First-principles data

According to DFT (r2SCAN), the (110) surface of La5NiGa2 [Pbam] (ending in half a plane of Ni over La) has a surface energy of 0.86 J/m2.